Computed values

Crystal, Case, Functional, Remark, Log10 of the rate constant of the reaction from the adsorbed state in s⁻¹ (250 °C)
amorphous TiO2 with 4.1 OH per nm², "reaction [C5H5N]H* + Hf(NMe2)4 → [C5H5N]Hf(NMe2)3* + HNMe2 (Hf(NMe2)4 = tetrakis(dimethylamido)hafnium) at a full inhibitor layer of pyridine (bound by pyridine + H* → C5H6N*; 1.4 per nm²), less one molecule per cell,, 1.46 nm² cell, gas at 10 Pa", transition-state theory on rev-vdW-DF2//r2SCAN+rVV10, "not checked against measurements; a higher saddle may lie on the way; from a constrained structure, not a true saddle; one patch of a glass that a learned potential made; with estimated vibrations", 3.5